Calculated properties

Formula & Case & Functional & Remark & Quadrupole coupling C_Q of ¹¹⁵In [MHz] \\
\hline
amorphous InGaZnO$_4$ with a low mass density of 5.53 g cm⁻³ & In atom (bonded to 5 O; to 6 O without the defect; 2.44 Å from the defect) at an O vacancy holding two H (charge +2; as one H on metal and a hydroxyl; the missing O was bonded to 3 In and 1 Ga; nearest metals Ga at 1.9 Å, In at 2.3 Å, In at 2.4 Å, In at 2.6 Å and In at 3.5 Å) & LAK on r2SCAN geometries & such values missed their lab check, which had only other elements; a learned potential made the glass; includes a lasting rearrangement of the glass & -223 \\